r²SCAN gives the copper-lutetium pair (Cuᵢ–Lu_Hf) in m-hafnium dioxide (charge 0, atom: Lu with 7 O at 2.20 to 2.30 Å and 1 Cu at 2.70 Å, part of the defect) a QTAIM atomic charge of Lu in the ground state of 2.17 e.